Q: What does r2SCAN+rVV10 give for wurtzite GaN with Mg on 4.17% of the cation sites and Ta on 2.08% of the cation sites (stress-free, one quasi-random Ga45Mg2TaN48 cell)?
A: The mean Ga charge state from Bader partitioning, positive for electron loss is 1.67 e.

Q: What does r2SCAN+rVV10 give for antipolar orthorhombic Pbca ZrO2 with a gallium cation fraction of 6.25% and a compensating oxygen-vacancy concentration of 1.56% of O sites (coherent with the (111) plane of the polar phase at -3% biaxial strain, in its own most stable orientation, one SQS supercell (Zr30Ga2O63))?
A: The mean Ga charge state from Bader partitioning, positive for electron loss is 2.00 e, the mean Zr charge state from Bader partitioning, positive for electron loss is 2.68 e and the mean O charge state from Bader partitioning, positive for electron loss is -1.34 e.